cubic CuCoCr4S8 (No. 216)
functional: r²SCAN
D(E) averaged from about 0.4 eV below to about 0.4 eV above EF: 0.282 states/eV per atom
DOS spin polarization near EF: 82.43 %
maximum local spin moment: 2.886 μB